{"formula": "CdMg3S4", "sg": "R-3m, no. 166", "xc": "r2SCAN+rVV10", "rigidity modulus [GPa]": 52, "Young's modulus (Y) [GPa]": 129}
{"formula": "Ba2MnSe3", "sg": "Pnma, no. 62", "xc": "r2SCAN+rVV10", "rigidity modulus [GPa]": 24, "Young's modulus (Y) [GPa]": 60}
{"formula": "Li2SrPbO4", "sg": "I-42m", "xc": "r2SCAN", "rigidity modulus [GPa]": 33, "Young's modulus (Y) [GPa]": 86}
{"formula": "α-cristobalite germanium dioxide", "xc": "r2SCAN", "rigidity modulus [GPa]": 26, "Young's modulus (Y) [GPa]": 54, "measured": "GeO2 (amorphous): Young's modulus 43 GPa; GeO2 (amorphous, vitreous): shear modulus 18.9 GPa (77 K)"}
{"formula": "copper (Cu)", "xc": "PBEsol", "rigidity modulus [GPa]": 60, "Young's modulus (Y) [GPa]": 161, "measured": "shear modulus 44 GPa (approximate value), Young's modulus 129.8 GPa (298 K, OFHC grade)"}
{"formula": "IrTiZr", "sg": "Pnma, no. 62", "xc": "r2SCAN", "rigidity modulus [GPa]": 50, "Young's modulus (Y) [GPa]": 137}
{"formula": "FePS", "sg": "P21/c, no. 14", "xc": "r2SCAN", "rigidity modulus [GPa]": 150, "Young's modulus (Y) [GPa]": 349}
{"formula": "GaRhZr4", "sg": "I422, no. 97", "xc": "r2SCAN", "rigidity modulus [GPa]": 38, "Young's modulus (Y) [GPa]": 104}
{"formula": "terbium arsenate (TbAsO4)", "sg": "I41/amd, no. 141", "xc": "r2SCAN", "rigidity modulus [GPa]": 59, "Young's modulus (Y) [GPa]": 156}
{"formula": "Br48Er7LuNa24", "sg": "P-1, no. 2", "xc": "r2SCAN+rVV10", "rigidity modulus [GPa]": 11, "Young's modulus (Y) [GPa]": 27}
{"formula": "Re3Sc2V", "sg": "R-3m, no. 166", "xc": "r2SCAN", "rigidity modulus [GPa]": 79, "Young's modulus (Y) [GPa]": 209}
{"formula": "FeH4Y", "sg": "Cmcm, no. 63", "xc": "r2SCAN+rVV10", "rigidity modulus [GPa]": 64, "Young's modulus (Y) [GPa]": 162}
{"formula": "2H-silver cobalt oxide", "xc": "r2SCAN+U+rVV10", "rigidity modulus [GPa]": 59, "Young's modulus (Y) [GPa]": 160}
{"formula": "O6ScSr2W", "sg": "R-3, no. 148", "xc": "r2SCAN+U", "rigidity modulus [GPa]": 48, "Young's modulus (Y) [GPa]": 132}
{"formula": "FeGeSi30", "sg": "P1, no. 1", "xc": "r2SCAN", "rigidity modulus [GPa]": 64, "Young's modulus (Y) [GPa]": 156}
{"formula": "C4Nb3Zr", "sg": "R-3m, no. 166", "xc": "r2SCAN", "rigidity modulus [GPa]": 206, "Young's modulus (Y) [GPa]": 499}